Compound  Space group  Case  Theory  Result
Co3MnNi3Pt  No. 38  +0.5% biaxial strain parallel to (010)  GGA-PBEsol  density of electronic states g(E) within roughly 0.2 eV on either side of the Fermi level 1.206 states/eV per atom; spin polarization near E_F -32.27 %; highest spin magnetic moment among all atomic sites 2.926 μ_B; E(ε) − E(0) 0.208 meV atom⁻¹; average in-plane stress (σ_xx + σ_yy)/2 (tensile > 0) 1.022 GPa
C4H5BrN2O  P-1  at 3 GPa  LDA  calculated band gap E_g 3.33 eV